{"formula": "Sc4Rh3Cu (110)", "sg": "P4/mmm, tetragonal", "case": "11.2 Å film", "xc": "DFT-PBEsol", "electronic density of states near the Fermi level (within about 0.2 eV) [states/eV per atom]": 0.709}
{"formula": "Sc8In2Ga2ON11", "sg": "Cm, monoclinic", "xc": "DFT-r2SCAN", "calculated largest energy gap near the Fermi level [eV]": 1.389, "calculated highest occupied to lowest unoccupied eigenvalue gap [eV]": 0.000}
{"formula": "Ti2WMn3", "sg": "P4/mmm", "case": "neutral Mn vacancy (8-fold site), 24-atom cell, from the pure elements", "xc": "SOGGA", "remark": "doubtful: it includes the strain energy of another functional's geometry", "formation energy E_f [eV]": 2.58}
{"formula": "AgCu6 (010)", "sg": "Immm, orthorhombic", "case": "7.0 Å film", "xc": "vdW-DF-cx", "WF [eV]": 4.21}
{"formula": "YRh4Ga2Al (10-10)", "sg": "R-3m, rhombohedral", "case": "3.7 Å film", "xc": "HSE12s", "WF [eV]": 3.97}
{"formula": "TiMn2Ga5 (100)", "sg": "I4/mmm, tetragonal", "case": "9.5 Å film", "xc": "vdW-DF-C09", "remark": "doubtful: it includes the strain energy of another functional's geometry", "γ_surf [J/m^2]": 1.75}
{"formula": "Pd5PtGe8", "sg": "P2/m, monoclinic", "xc": "DFT-PBEsol", "average volume per atom [Å^3/atom]": 17.2}
{"formula": "Cs2AgRhF6", "sg": "Fm-3m", "xc": "SevenNet-l3i5 (machine-learned potential)", "B0 [GPa]": 39}
{"formula": "Pd3Ag2Al", "sg": "C2/m, monoclinic", "case": "neutral v_Ag (site 2 of 3), 36-atom cell", "xc": "DFT (LDA)", "electronic density of states near the Fermi level (within about 0.4 eV) [states/eV per atom]": 0.272}
{"formula": "HgZnSeTe", "sg": "P-4m2, tetragonal", "case": "Cu_Zn (next to 4 Te), 1 in 8", "xc": "DFT-PBEsol", "energy of substitution [eV]": 0.81}
{"formula": "L12 CrPt3", "sg": "Pm-3m, cubic", "case": "Zn_Pt, 1 in 24", "xc": "DFT-r2SCAN", "energy of substitution [eV]": -0.75}
{"formula": "BaYAgSe3 (110)", "sg": "Cmcm, orthorhombic", "case": "8.1 Å film", "xc": "DFT (LDA)", "ionization potential [eV]": 4.87}
{"formula": "V2Ir3Zn", "sg": "P4/mmm", "case": "(101) surface, 10.7 Å film", "xc": "PET-OMat-S (machine-learned potential)", "γ_surf [J/m^2]": 2.33}
{"formula": "MgPtAl", "sg": "Pnma, orthorhombic", "case": "neutral Al_i, 24-atom cell, from the pure elements", "xc": "PET-MAD-S 1.6 (machine-learned potential)", "formation energy E_f [eV]": 1.77}
{"formula": "orthorhombic BaH4P2O8", "case": "neutral v_H (site 2 of 2), 60-atom cell", "xc": "HLE17", "total magnetic moment per cell [μ_B]": 1, "maximum spin magnetic moment on a single atom [μ_B]": 0.549}
{"formula": "L12 Ni3Ge", "sg": "Pm-3m, cubic", "case": "In_Ge, 1 in 8", "xc": "optB86b-vdW", "electronic density of states near the Fermi level (within about 0.4 eV) [states/eV per atom]": 0.791}
{"formula": "LaFCl2", "sg": "Cmcm, orthorhombic", "xc": "DD-r2SCANH+SOC", "calculated band gap [eV]": 7.70}
{"formula": "PbCdSnTe3", "sg": "P1, triclinic", "xc": "DFT-HSE06", "calculated highest occupied to lowest unoccupied eigenvalue gap [eV]": 0.082}
{"formula": "Ta2AuAl", "sg": "P4/mmm", "case": "(110) surface, 4.0 Å film", "xc": "DFT-r2SCAN", "WF [eV]": 4.10}
{"formula": "2H-VS2", "xc": "DFT (LDA)", "electronic density of states near the Fermi level (within about 0.2 eV) [states/eV per atom]": 1.021, "maximum spin magnetic moment on a single atom [μ_B]": 0.000}
{"formula": "Ga3AlP3Sb (11-20)", "sg": "R3m, rhombohedral", "case": "6.0 Å film", "xc": "DFT-PBEsol", "ionization potential [eV]": 5.15}
{"formula": "W2NiB2", "sg": "Immm", "case": "S substituting for B, 1 in 14", "xc": "DFT-PBEsol", "energy of substitution [eV]": 2.87}
{"formula": "Mo3Se3I", "sg": "R-3, rhombohedral", "case": "neutral v_Mo, 28-atom cell, from the pure elements", "xc": "r2SCAN+SOC", "remark": "doubtful: it includes the strain energy of another functional's geometry", "formation energy E_f [eV]": 2.14}
{"formula": "Pt2CuAl", "sg": "P4/mmm", "xc": "HISS", "electronic density of states near the Fermi level (within about 0.4 eV) [states/eV per atom]": 0.173}
{"formula": "YCu4Ga8", "sg": "C2/m, monoclinic", "case": "neutral v_Ga (site 3 of 4), 26-atom cell", "xc": "DFT-r2SCAN", "electronic density of states near the Fermi level (within about 0.4 eV) [states/eV per atom]": 0.279}
{"formula": "YGa4Al", "sg": "Pmma, orthorhombic", "case": "neutral Al_Ga (next to 1 Al, 8 Ga and 3 Y), 48-atom cell", "xc": "DFT-HSE06", "electronic density of states near the Fermi level (within about 0.4 eV) [states/eV per atom]": 0.308}
{"formula": "Sc3As2Te", "sg": "P6_3/mmc, hexagonal", "case": "neutral Te_Sc (next to 3 As and 3 Te), 48-atom cell, from the pure elements", "xc": "DFT-r2SCAN", "formation energy E_f [eV]": 5.20}
{"formula": "MoO2", "case": "film, in (111) orientation,, about 8 Å thick, with Se for the outermost O", "xc": "MGGAC", "WF [eV]": 5.47}
{"formula": "NiAl2O4", "sg": "I4_1/amd, tetragonal", "case": "Li_Ni, 1 in 4", "xc": "AM05", "electronic density of states near the Fermi level (within about 0.4 eV) [states/eV per atom]": 0.301, "spin polarisation near the Fermi level [%]": -99.44, "total magnetic moment per cell [μ_B]": 6.999, "maximum spin magnetic moment on a single atom [μ_B]": 1.742}
{"formula": "Sc3GeN (100)", "sg": "P4/mbm, tetragonal", "case": "12.2 Å film", "xc": "DFT-r2SCAN", "electronic density of states near the Fermi level (within about 0.2 eV) [states/eV per atom]": 0.886}
{"formula": "Hf2CSe (11-20)", "sg": "R3m, rhombohedral", "case": "10.1 Å film", "xc": "r2SCAN+SOC", "remark": "doubtful: it includes the strain energy of another functional's geometry", "γ_surf [J/m^2]": 2.14}
{"formula": "Sc4CSn2", "sg": "I4/mmm", "case": "(001) surface, 7.4 Å film", "xc": "DFT-HSE06", "calculated smallest direct gap [eV]": 0.549}